| Compound | Symmetry | System | Functional | Remark | Result |
|---|---|---|---|---|---|
| SnHfGe2O7 | #5 | - | r2SCAN | - | orientationally averaged effective hole mass (harmonic average) 1.966 m0 |
| MgZrCu4 | #216 | - | SevenNet-l3i5 (machine-learned potential) | - | vL (polycrystal) 5.109 km s⁻¹; vt (polycrystal) 2.549 km s⁻¹; elastic Debye temperature θD 347.1 K |
| Sr2IrRuFe2Si4 | #21 | - | HSE06 | - | formation enthalpy -0.49 eV atom⁻¹ |
| TaMoPt2Al4 | #47 | - | HSEsol | - | theoretical band-gap energy 0.00 eV |
| MgMn2O3 | C2/m | - | DD-r2SCANH | - | maximum local spin moment 4.379 μB |
| Ca3MgPNI2 | #6 | - | r2SCAN+rVV10 | - | me* 0.49 m0 |
| Sc2ZnAl3 | #25 | - | HSE06 | doubtful: it includes the strain energy of another functional's geometry | formation enthalpy -0.50 eV atom⁻¹ |
| Zn5S4Se | #160 | - | PBEsol | - | volume per atom 19.8 Å³/atom |
| Si3C | #156 | at 3 GPa | GFN1-xTB (tight binding) | - | density of states within about 0.4 eV of the Fermi energy 0.249 states/eV per atom |
| GeSiC2 | #187 | at 1.5 GPa | r2SCAN+D3(BJ) | - | length of lattice vector a 3.140 Å; c lattice constant 6.701 Å; ρ 3.619 g/cm3; ⟨dNN⟩ 1.813 Å; shortest C–neighbor distance in the first coordination shell 1.813 Å; maximum first-shell C–neighbour separation r_max 1.813 Å |
| GaAl5As6 | Pmm2 | - | PBEsol | - | vt (polycrystal) 3.182 km s⁻¹; elastic Debye temperature θD 371.1 K |
| Ta3In | #123 | (100) biaxial strain, ε = -2.4% | PET-MAD-S 1.6 (machine-learned potential) | without LO-TO splitting | ω_max(Γ) 184 cm⁻¹ |
| BiSbGeO5 | #8 | uniaxial strain ε = +2.4% along [001] | PBEsol | without LO-TO splitting | ω_max(Γ) 840 cm⁻¹ |
| Mg5ZnSSe2Te3 | Pm | - | r2SCAN | - | orientationally averaged electronic relative permittivity εr,∞ 4.985; directionally averaged long-wavelength refractive index 2.233 |
| phosphorus trichloride (PCl3) | #173 | at 0.5 GPa | rVV10 | without LO-TO splitting | ω_max(Γ) 466 cm⁻¹ |
| stannite silver zinc tin sulfide | - | (110) biaxial strain, ε = -0.5% | LDA | - | volume per atom 21.4 Å³/atom |
| CsK2InCl6 | #146 | - | PBEsol | - | volume per atom 33.8 Å³/atom |
| SrAuO2 | #12 | - | r2SCAN | - | volume per atom 15.9 Å³/atom |
| Sr2Hf3S8 | #12 | at 6 GPa | r2SCAN | - | length of lattice vector a 13.79 Å; length of lattice vector b 7.300 Å; c lattice constant 6.349 Å; ρ 5.285 g/cm3; ⟨dNN⟩ 2.532 Å; shortest S–neighbor distance in the first coordination shell 2.451 Å |
| aluminum vanadate (AlVO4) | #12 | - | r2SCAN | - | volume per atom 10.6 Å³/atom |
| MgSb2F12 | P-1 | - | rVV10 | - | formation enthalpy -2.59 eV atom⁻¹ |
| Ti4Co7Ni | #10 | - | r2SCAN | without LO-TO splitting | ω_max(Γ) 389 cm⁻¹ |
| ReRh2 | #63 | biaxially strained by +2% in the (010) plane, cell otherwise fixed | SevenNet-0 (machine-learned potential) | - | energy difference ΔE with respect to the unstrained lattice 18.09 meV atom⁻¹; avg. in-plane stress (+ = tension) 9.304 GPa |
| Sr2Cu2MgO2S2 | I4/mmm | - | MS2 | doubtful: it includes the strain energy of another functional's geometry | formation enthalpy -1.79 eV atom⁻¹ |